DFT results

r2SCAN+rVV10 predicts that YPt2 (100) on an YSb (100) substrate has a work of separation of 1.89 J m-2, a shortest interatomic distance across the interface of 2.65 angstrom and a contact potential difference Φ(YPt2) − Φ(YSb) of 0.36 eV.